First-principles data

According to r2SCAN, Zn₂SSe (P6₃mc) has an a-axis lattice constant of 3.904 Å and a c of 12.80 Å.